Calculated properties

formula & symmetry & system & method & remark & result \\
\hline
non-crystalline Ni$_{54}$Al$_{36}$N$_{10}$ & - & melt-quenched, spin-polarised run started ferromagnetic & r2SCAN on PBEsol geometries & this functional tends to overestimate metals' moments; a learned potential made the glass & Fermi-level density of states 0.51 states/(eV atom) \\
RuAl & Pm-3m & randomly placed Pd atoms on Ru sites, 11.8 per 100 lattice sites, or 24% of the Ru sites & LDA on PBEsol geometries & - & electronic density of states at the Fermi energy, N(E$_{F}$) 0.52 states/(eV atom) \\
OsSi & Pm-3m & free-standing 2.29 nm thick (110) film, 11 atomic layers & RPBE on rescaled r2SCAN geometries & - & electronic density of states at the Fermi energy, N(E$_{F}$) 0.307 states/(eV atom) \\
cubic Ta & Im-3m & rhenium atoms randomly occupying tantalum lattice sites, 3.0 defects per 100 lattice sites & r2SCAN on PBEsol geometries & - & electronic density of states at the Fermi energy, N(E$_{F}$) 1.2 states/(eV atom) \\
tetragonal TaP & I4$_{1}$md & unsupported (001) film with a thickness of 0.57 nm, made, asymmetric slab of 4 atomic layers, ordered H adlayer (9 atoms/nm²) on the Ta-terminated top surface & RPBE on rescaled r2SCAN geometries & the relaxation wasn't fully converged; functionals differ widely on its moments; another spin state competes & density of states at the Fermi energy per conductor atom 0.891 states/(eV atom) \\
amorphous Ni30Al45N25 & - & melt-quenched & r2SCAN on PBEsol geometries & its elements have begun to separate, so it may depend on the cell's size; not fully relaxed; a learned potential made the glass & Fermi-level density of states 0.29 states/(eV atom) \\
cubic RuSi & Pm-3m & unsupported (110) film with a thickness of 2.27 nm, made, 11-atomic-layer-thick film & RPBE on rescaled r2SCAN geometries & - & electronic density of states at the Fermi energy, N(E$_{F}$) 0.231 states/(eV atom) \\
Pd2Si & P-62m & free-standing 0.96 nm diameter [2-1-10] nanowire, 33 atoms per repeat, as Pd22Si11 & r2SCAN & partly reconstructed from the ideal cut & electronic density of states at the Fermi energy, N(E$_{F}$) 0.758 states/(eV atom) \\
hexagonal MoP & P-6m2 & unsupported (11-20) film with a thickness of 1.13 nm, made, 7-atomic-layer slab, ordered F adsorption on the top side at a coverage of 5.6 × 10¹⁴ atoms/cm² & RPBE on rescaled r2SCAN geometries & functionals differ widely on its moments & density of states at the Fermi energy per conductor atom 0.685 states/(eV atom) \\
cubic Pt & Fm-3m & unsupported (111) film with a thickness of 1.13 nm, made, 5-atomic-layer slab, ordered H adsorption on the top side at a coverage of 7.5 × 10¹⁴ atoms/cm² & PBEsol & - & density of states at the Fermi energy per conductor atom 2.46 states/(eV atom) \\
tetragonal NbP & I4$_{1}$md & unsupported (100) film with a thickness of 0.67 nm, made, 4-atomic-layer slab, ordered N adsorption on the top side at a coverage of 2.6 × 10¹⁴ atoms/cm² & PBEsol on rescaled r2SCAN geometries & functionals differ widely on its moments & density of states at the Fermi energy per conductor atom 0.782 states/(eV atom) \\
Rh & Fm-3m & randomly placed Ir atoms on Rh sites, 25.0 per 100 lattice sites & PBEsol & - & electronic density of states at the Fermi energy, N(E$_{F}$) 1.1 states/(eV atom) \\